Simulation summary

1. gaseous tris(acetylacetonato)rhodium (Rh(acac)3), O atom (bonded to C and Rh; one of 6 alike), isolated molecule: PBEsol ΔSCF on r2SCAN+rVV10 geometries (remark: its lab check passed, but lacked some of these elements) O 1s CEBE (vs. vacuum, calibrated to one measured line) 536.92 eV, ΔEB(O 1s) relative to O bound to 2 H in H2O(g) -2.98 eV
2. W(110) (clean surface), O atom (in OH; bonded to H, and to 3 W of the surface; one of 2 alike) of reacted H2O2 (split into 2 × OH (on W)), θ = 0.88 nm⁻²: RPBE ΔSCF on r2SCAN+rVV10 geometries (remark: its lab check passed, but had no case like this; other products may be lower) EB(O 1s) (EF = 0, calibrated to one experimental line) 532.70 eV
3. surface-hydroxylated (0001) α-Al2O3 (areal density of bridging OH = 15.3 nm⁻²), surface O atom (bonded to 2 Al, and to Si of the adsorbate; accepting an H bond from O; 0.1 Å above the adsorbate-free surface's top heavy atom) beside the adsorbed product of the step O-H* + SiH2Cl2 → O-SiH2Cl* + HCl, θ = 0.73 nm⁻²: HSE06 ΔSCF on r2SCAN+rVV10 geometries (remark: its lab check passed, but had no case like this; the product may have lower forms) O 1s XPS binding energy referred to the vacuum level of the surface before adsorption and calibrated to a single measured peak 535.41 eV, O 1s chemical shift referenced to the substrate's own O 1s line 1.26 eV
4. amorphous SiO2 surface with OH at an areal density of 4.1 nm⁻², surface O atom (bonded to Si, and to Al of the adsorbate; 0.1 Å below the adsorbate-free surface's top heavy atom) beside reacted AlEt3 (split into C4H10Al (on O) and C2H5 (on Si)), θ = 0.69 nm⁻²: HSE06 ΔSCF on r2SCAN+rVV10 geometries (remark: its lab check passed, but had no case like this; one small patch, and a learned potential made the glass; the surface is metastable, as it has a lower form; other products may be lower) O 1s XPS binding energy referred to the vacuum level of the surface before adsorption and calibrated to a single measured peak 537.05 eV, O 1s chemical shift referenced to the substrate's own O 1s line -1.12 eV
5. bare Pt(111), O atom (bonded to 3 Pt of the surface) of the adsorbed product of the step MoO2Cl2 → MoOCl2* + O*, coverage 0.94 per nm²: r2SCAN ΔSCF on r2SCAN+rVV10 geometries (remark: its lab check passed, but had no case like this; the program warned about the relaxation's electronic state; the product may have lower forms) EB(O 1s) (EF = 0, calibrated to one experimental line) 529.88 eV
6. clean (-111) face of HfO2 in the monoclinic phase, surface O atom (bonded to O and 3 Hf; 2.2 Å below the adsorbate-free surface's top heavy atom) beside reacted F2 (split into 2 × F (on Hf)), θ = 0.76 nm⁻²: HSE06 ΔSCF on r2SCAN+rVV10 geometries (remark: its lab check passed, but had no case like this; other products may be lower; less sure, as electrons probably drifted into a level that the hole pulls down) O 1s XPS binding energy referred to the vacuum level of the surface before adsorption and calibrated to a single measured peak 538.08 eV, O 1s chemical shift referenced to the substrate's own O 1s line 2.59 eV
7. OH-covered 4H-SiC (0001) face (one OH per topmost silicon atom), surface O atom (bonded to Si, and to Hf of the adsorbate; level with the adsorbate-free surface's top heavy atom) beside the adsorbed product of the step O-H* + Hf(NMe2)4 → O-Hf(NMe2)3* + HNMe2, θ = 1.02 nm⁻²: HSE06 ΔSCF on r2SCAN+rVV10 geometries (remark: its lab check passed, but had no case like this; an idealized termination; the product may have lower forms) O 1s XPS binding energy referred to the vacuum level of the surface before adsorption and calibrated to a single measured peak 534.83 eV
8. Mo(110), with half a layer of O in threefold hollows (2×1), O atom (in O4Ru; bonded to Ru, and to 3 Mo of the surface; one of 2 alike) of reacted RuO4 (split into O3Ru (on Mo) and O (on Mo)), coverage 0.89 per nm²: RPBE ΔSCF on r2SCAN+rVV10 geometries (remark: its lab check passed, but had no case like this; other products may be lower) EB(O 1s) (EF = 0, calibrated to one experimental line) 530.24 eV
9. hydroxylated wz-ZnO(0001) (5.6 μ-OH nm⁻²), surface O atom (bonded to H and 2 Zn; donating an H bond to O; 0.2 Å above the adsorbate-free surface's top heavy atom; one of 2 alike) beside the adsorbed product of the step OH* + MeSO3H → O3SMe* + H2O, θ = 0.92 nm⁻²: PBEsol ΔSCF on r2SCAN+rVV10 geometries (remark: its lab check passed, but had no case like this; the slab has an unscreened polarization field; the slab's own field lowers the top's lines by roughly 0.2 eV against the substrate's; the product may have lower forms) O 1s XPS binding energy referred to the vacuum level of the surface before adsorption and calibrated to a single measured peak 533.96 eV, O 1s chemical shift referenced to the substrate's own O 1s line 0.43 eV
10. Si0.5Ge0.5(100) with Si–OH and Ge–H on every dimer, alternating sides along the dimer row, surface O atom (bonded to Si, and to Hf of the adsorbate; level with the adsorbate-free surface's top heavy atom) beside the adsorbed product of the step O-H* + HfCl4 → O-HfCl3* + HCl, θ = 0.82 nm⁻²: PBEsol ΔSCF on r2SCAN+rVV10 geometries (remark: its lab check passed, but had no case like this; one random arrangement of the alloy; the product may have lower forms) O 1s XPS binding energy referred to the vacuum level of the surface before adsorption and calibrated to a single measured peak 536.18 eV
11. amorphous InGaZnO4 with 6.9 OH per nm², surface O atom (bonded to Zn and Ga, and to Al of the adsorbate; 0.5 Å below the adsorbate-free surface's top heavy atom) beside intact adsorbed AlCl3, coverage 0.86 per nm²: PBEsol ΔSCF on r2SCAN+rVV10 geometries (remark: its lab check passed, but had no case like this; one small patch, and a learned potential made the glass; the surface is metastable, as it has a lower form; a bond of the surface opens) O 1s XPS binding energy referred to the vacuum level of the surface before adsorption and calibrated to a single measured peak 535.54 eV, O 1s chemical shift referenced to the substrate's own O 1s line 0.90 eV
12. clean RuAl(110), O atom (in CO; bonded to C) of reacted COS (split into CO (on Ru) and S (on Al and Ru)), θ = 1.00 nm⁻²: PBEsol ΔSCF on r2SCAN+rVV10 geometries (remark: its lab check passed, but had no case like this; other products may be lower) EB(O 1s) (EF = 0, calibrated to one experimental line) 531.79 eV